VW2N3 in Amm2, (010) surface, 4.3 Å film
functional: GGA-PBE
density of states within about 0.2 eV of the Fermi energy: 0.679 states/eV per atom

GaAlO3 in R3c, (11-20) surface, 9.9 Å film
functional: GGA-PBE
VBM depth below vacuum: 7.06 eV